Calculated properties

With DD-PBE0 on HSE06 geometries, we obtain for Cr substituting for Ti in rutile (TiO2) (charge -1, spin 3/2, about D2h symmetry, nucleus: Ti with 6 O at 1.93 to 2.02 Å, 3.54 Å from the atom with the most spin, mean of 4 alike) (remark: hardly checked against measurements for such a metal) a ⁴⁷Ti Fermi contact term a_iso of -0.46 MHz and an axial component of the ⁴⁷Ti hyperfine tensor, (A∥ − a_iso)/2 of -0.16 MHz.